First-principles data

α-aluminum oxide, (F_O + La_Al) complex, charge 0, spin 1/2, about C1 symmetry, nucleus: F with 1 Al at 1.75 Å and 1 La at 2.22 Å, part of the defect, 2.72 Å from the atom with the most spin | DD-PBE0 on HSE06 geometries (remark: this charge is never the stable one) | a_iso(¹⁹F) 604 MHz | anisotropic hf coupling A_aniso of ¹⁹F (A∥ = A_iso + 2A_aniso) 109 MHz | atomic spin population (Voronoi partitioning) 0.127 electrons
monoclinic zirconium dioxide, (F_O + Fᵢ) complex, charge -1, spin 1/2, on the O site with 3 Zr at a mean 2.09 Å, about C1 symmetry, nucleus: F with 3 Zr at 2.19 to 2.34 Å, 1 F at 2.27 Å and 1 O at 2.39 Å, part of the defect, 2.31 Å from the atom with the most spin | r2SCAN on HSE06 geometries (remark: in a test radical the isotropic part was over 25% off the all-electron value) | a_iso(¹⁹F) 17.1 MHz | anisotropic hf coupling A_aniso of ¹⁹F (A∥ = A_iso + 2A_aniso) 11.4 MHz